Calculated properties

When a (010) slab of LiHg₂Ni₄AlO₈ (P2/m, monoclinic) is calculated with r²SCAN+U (remark: may be polar), the surface formation energy is 1.2 J/m².
We ran r2SCAN meta-GGA on the (010) surface of V6InSn (Amm2) and found that its surface formation energy is 1.9 J/m².
We ran r²SCAN+U on a (210) slab of RbAgNiF₆ (F4̄3m, cubic) (remark: may be polar) and found that its surface formation energy is 0.6 J/m².
When a (210) slab of BeBrF (Pbcm, orthorhombic) is calculated with r²SCAN+rVV10, the surface formation energy is 0.1 J/m².
We ran r2SCAN meta-GGA on a (211) slab of double perovskite Cs₂BiCuCl₆ (remark: perhaps lowered by a distortion) and found that its surface formation energy is 0.2 J/m².
When a (101̄0) slab of CsCN (R3m, rhombohedral) is calculated with r2SCAN meta-GGA, the surface formation energy is 0.1 J/m².
When a (105) slab of Cr₃Th₄N₈ (I4/mmm, tetragonal) is calculated with DFT (PBEsol), the surface formation energy is 1.8 J/m².
When a (210) slab of Mg₂Rh₅ZnB₂ (P4/mbm, tetragonal) is calculated with r2SCAN meta-GGA, the surface formation energy is 2.0 J/m².
When the (11-20) surface of SrYMnFeO6 (R3) is calculated with r²SCAN+U, the surface formation energy is 1.3 J/m².
We ran r²SCAN+U on a (0001) slab of ZnMn₄O₅ (P6₃mc, hexagonal) (remark: may be polar) and found that its surface formation energy is 1.4 J/m².
When a (101̄0) slab of Al₇Te₁₀ (R32, rhombohedral) is calculated with r²SCAN+rVV10, the surface formation energy is 0.4 J/m².
When a (221) slab of LiHfNiAl (F4̄3m, cubic) (spin-restricted) is calculated with r2SCAN meta-GGA (remark: may be polar), the surface formation energy is 1.9 J/m².
We ran r²SCAN+rVV10 on a (100) slab of Tl₂HgSnTe₄ (I4̄2m, tetragonal) and found that its surface formation energy is 0.3 J/m².
We ran r2SCAN meta-GGA on a (210) slab of L21 Co₂MnGe and found that its surface formation energy is 2.2 J/m².
When a (1̄21) slab of Li₄MoO₅ (P1̄, triclinic) is calculated with r2SCAN meta-GGA, the surface formation energy is 0.7 J/m².
We ran r2SCAN meta-GGA on the (21-30) surface of MgBe3SiP4 (P63mc) (remark: perhaps lowered by a distortion) and found that its surface formation energy is 0.9 J/m².
We ran r2SCAN meta-GGA on a (105) slab of V₃Rh₂ (I4/mmm, tetragonal) and found that its surface formation energy is 2.2 J/m².
We ran r2SCAN meta-GGA on a (202̄1) slab of Co₃Si (P6₃/mmc, hexagonal) and found that its surface formation energy is 2.0 J/m².
We ran r2SCAN meta-GGA on the (131) surface of Mn2Co3Al (Cmmm) and found that its surface formation energy is 2.2 J/m².
When a (111) slab of Sc₄MgMn (F4̄3m, cubic) (spin-restricted) is calculated with DFT (PBEsol), the surface formation energy is 1.2 J/m².
When a (001) slab of ZrNbO₃N (P2₁, monoclinic) is calculated with r2SCAN meta-GGA, the surface formation energy is 1.5 J/m².
We ran r2SCAN meta-GGA on the (10-11) surface of Sc3Co3GaGe2 (P-62m) and found that its surface formation energy is 1.8 J/m².
When a (022̄1) slab of NbCrAs₂ (P3̄m1, trigonal) is calculated with r2SCAN meta-GGA, the surface formation energy is 1.2 J/m².
When a (103) slab of Be₁₃Si₃B₆C₂ (P4̄m2, tetragonal) is calculated with r2SCAN meta-GGA (remark: may be polar), the surface formation energy is 1.6 J/m².
We ran r²SCAN+rVV10 on a (001) slab of RbSb (P2₁2₁2₁, orthorhombic) and found that its surface formation energy is 0.2 J/m².
We ran r2SCAN meta-GGA on a (001) slab of CaYMnZrO₆ (Cc, monoclinic) and found that its surface formation energy is 1.2 J/m².
When the (130) surface of LiMo4Co5Ge5 (I-4) (no spin) is calculated with r²SCAN+rVV10, the surface formation energy is 2.7 J/m².
We ran r2SCAN meta-GGA on the (010) surface of TaNbO4 (Pc) and found that its surface formation energy is 1.2 J/m².
We ran r2SCAN meta-GGA on a (821̄) slab of PrH₃ (C2/m, monoclinic) and found that its surface formation energy is 0.8 J/m².
We ran r2SCAN meta-GGA on the (110) surface of Ca3Pm3TlCSbN (P4mm) and found that its surface formation energy is 1.0 J/m².
We ran r2SCAN meta-GGA on a (100) slab of YFe₅P₃ (Pnma, orthorhombic) and found that its surface formation energy is 1.7 J/m².
We ran r2SCAN meta-GGA on the (101) surface of Ba3Ta4ReO15 (P4/mbm) and found that its surface formation energy is 1.2 J/m².